Compound, Case, Method, ¹⁴N NQCC [MHz], N↑ − N↓ in the atom's Voronoi cell [electrons]
2H-aluminium nitride, "Au_Al center, charge -1, spin 1/2, about C3v symmetry, nucleus: N with 3 Al at 1.81 to 1.84 Å and 1 Au at 2.20 Å, 2.2 Å from the atom with the most spin, mean of 3 alike", r²SCAN on HSE06 geometries, 1.66, 0.063
hexagonal gallium mononitride, "N_i–Sc_Ga, charge +2, spin 1/2, about Cs symmetry, nucleus: N with 1 N at 1.18 Å, 1 Ga at 2.04 Å and 1 Sc at 2.37 Å, part of the defect and with the most spin, mean of 2 alike", r²SCAN on HSE06 geometries, 4.57, 0.366